compound	space group	case	theory	remark	result
AcAs	P6₃/mmc, No. 194	-	r2SCAN+rVV10	the crystal is unstable	energy to give off solid As 3.16 eV per As atom
CaLa₂As₂Te	P3m1, No. 156	-	r2SCAN+rVV10	the crystal is unstable	energy to give off solid As 2.44 eV per As atom
Li3As	P63/mmc	-	r2SCAN+rVV10	-	energy to give off solid As 3.26 eV per As atom
Y₂PtAs₂	P6₃mc, No. 186	species: As	r²SCAN	-	energy to give off solid As 0.92 eV per As atom; mass that the first step gives off as As 4.8 %